{"formula": "amorphous Ga-Zn mixed oxide with a molar Ga-to-Zn ratio of 2:1", "case": "O atom (bonded to 1 Ga and 2 Zn; 2.94 Å from the defect) at an O vacancy (charge +2; the missing O was bonded to 2 Ga and 1 Zn; nearest metals Ga at 1.9 Å, Ga at 2.2 Å, Zn at 2.5 Å, Ga at 3.4 Å and Ga at 3.5 Å)", "xc": "LAK on r2SCAN geometries", "remark": "such values missed their lab check; a learned potential made the glass", "quadrupole coupling C_Q of ¹⁷O [MHz]": 4.78}